Compound & Case & Method & Remark & Result \\
\hline
Ni(CH3N(CH3)CH2CHN(CH3)CH3)Cl2 adsorbed on Ni/Si-terminated NiSi(010) (axes b < a < c) & - & rev-vdW-DF2 & some starts fell apart, so it may be short-lived & net charge of the adsorbed species by Bader analysis -1.68 e; ΔΦ upon adsorption (1 adsorbate per 1.73 nm²) -1.04 eV; maximum harmonic vibrational wavenumber of the adsorbate 3103 cm⁻¹ \\
SiH$_{3}$CH$_{3}$ adsorbed on C-precovered (11.1 nm⁻²) Si-terminated Mo$_{3}$Si(110) & lateral cell area: 1.35 nm² & rev-vdW-DF2 & the surface itself rearranges; the layer rearranges into a lower form than its reference; an adsorbed state may be short-lived; it may split as it lands; the layer has a lower arrangement that the search missed; may include a further rebuilding of the surface & net charge of the adsorbed species by Bader analysis 0.02 e; adsorption-induced work function change -0.37 eV; maximum harmonic vibrational wavenumber of the adsorbate 3025 cm⁻¹ \\
Al(CH3)2 adsorbed on Al-terminated RuAl(100) precovered with 2.5 acac per nm² & 1.61 nm² cell, acac: acetylacetonate & rev-vdW-DF2 & - & net charge of the adsorbed species by Bader analysis 0.56 e; adsorption-induced work function change 0.03 eV; maximum harmonic vibrational wavenumber of the adsorbate 3006 cm⁻¹ \\
Ru(Me-amd)2(CO)2 adsorbed on Ru(10-15) precovered with 23.6 B per nm² & 1.69 nm² cell, Me-amd: N,N'-dimethylacetamidinate & rev-vdW-DF2 & the search may have missed a lower arrangement of the layer & net charge of the adsorbed species by Bader analysis -1.37 e; adsorption-induced work function change -0.90 eV; maximum harmonic vibrational wavenumber of the adsorbate 3052 cm⁻¹ \\